DFT results

4H-SiC (space group P6_3mc), Ge_C, 4H polytype, hexagonal (h) C site, charge +2, 2 unpaired electrons, no free-carrier scattering, 1e20 defects/cm³, averaged over directions by PBEsol (partly with r²SCAN force constants) + T-matrix and Boltzmann transport (remark: the same calculation in r2SCAN missed its lab check on dopants that give free carriers; the defect's scattering is probably a little low; leaves out scattering by the defect's spin or reorientation; rough, as its electronic state depends on the k-points; the force constants are rough; sensitive to a small gap between the defect's levels) -> lattice thermal conductivity κL at 200 K 119 W/m-K, lattice thermal conductivity κL at 400 K 74.2 W/m-K, lattice thermal conductivity κL at 600 K 57.2 W/m-K
zinc-blende BP (space group F-43m), Mo_B, charge -1, no free-carrier scattering, 1e20 defects/cm³ by HSE06 (partly with r²SCAN force constants) + T-matrix and Boltzmann transport (remark: the same calculation in r2SCAN missed its lab check on dopants that give free carriers; from a small supercell, whose images affect the defect strongly) -> lattice thermal conductivity κL at 200 K 214 W/m-K, lattice thermal conductivity κL at 400 K 115 W/m-K, lattice thermal conductivity κL at 600 K 85.4 W/m-K